DFT results

Within r²SCAN, an added Pd atom in ruthenium monosilicide in Pm-3m, #221 (having taken the site of one Si, which it pushed off) is found to have a magnetic moment of Pd of 0 μB, a relaxation volume of 28.4 Å³, a shortest Pd-Si distance of 2.57 Å and a shortest Pd-Ru distance of 2.65 Å.